Al2Pt3Sr in P6/mmm | r2SCAN | R(450 nm) 65 % | R(550 nm) 66 % | R(633 nm) 68 % | R(650 nm) 68 %
CaTh(PO4)2 in P-1 | r²SCAN shifted to the HSE06 gap | direct absorption onset at α = 1 μm⁻¹ 7.00 eV | calculated energy difference ΔE (absorption onset minus band gap) 0.03 eV | direct absorption onset at α = 10 μm⁻¹ 7.30 eV | α at 589 nm (direct transitions only) 0.00 per μm | limiting efficiency of a 0.5-micrometre-thick solar cell based on the direct absorption spectrum 0.0 %
Ta6Ca4O19 in I23 | r2SCAN | mean atoms-in-molecules (AIM) basin volume for Ca 13.4 Å^3 | mean atoms-in-molecules (AIM) basin volume for Ta 8.8 Å^3 | mean atoms-in-molecules (AIM) basin volume for O 15.0 Å^3
VTiO4 in C2 | HSE06 | calculated minimum direct band gap 1.96 eV
Sc3NpB4O12 in R3 | r²SCAN+U | energy above the convex hull 0.0 meV/atom | ρ 4.57 g/cc
LaAu3Sn in Cmcm | r2SCAN | imaginary part of the dielectric constant due to interband transitions at 3 eV 8.9 | imaginary part of the dielectric constant due to interband transitions at 5 eV 6.7
TlSrScBr6 in P-31c | r²SCAN+rVV10 | formation energy from the elements -1.85 eV atom⁻¹
ZnS in P63mc | r2SCAN | band gap pressure coefficient 58.4 meV/GPa | calculated band gap volume deformation potential -4.59 eV | calculated V(∂Eg^dir/∂V) -4.59 eV | modulus of hydrostatic compression 78.6 GPa; vs experiment: ZnS (phase not stated): pressure slope of the gap = 63 meV/GPa (direct gap E0); ZnS (sphalerite, F-43m): bulk modulus = 77.1 GPa (298 K, adiabatic, from single-crystal constants)
AuPd4Te8 in R-3m | r²SCAN+rVV10 | volume-specific absorption cross-section σ_abs/V of a small sphere in H₂O (400–700 nm) 23 μm²/μm³ | volume-specific absorption cross-section σ_abs/V of a small sphere in H₂O (700–1350 nm) 4.6 μm²/μm³
ZnYRbSe3 in Cmcm | HSE06 | calculated minimum direct band gap 3.08 eV | calculated Eg (with SOC) 2.96 eV
VBSe3 in R-3 | r²SCAN+rVV10 | single-crystal elastic constant C11 142 GPa | single-crystal elastic constant C12 38.6 GPa | single-crystal elastic constant C13 23.6 GPa | single-crystal elastic constant C33 45.8 GPa | single-crystal elastic constant C44 12.7 GPa | single-crystal elastic constant C14 -0.1 GPa
Ba2BSe4 in P2_1/m | r²SCAN+rVV10 | G 18.2 GPa | Young's modulus of elasticity 45.6 GPa | negative ratio of transverse to axial strain 0.25 | ρ 5.20 g/cc | modulus of hydrostatic compression 26.6 GPa | universal anisotropy 1.3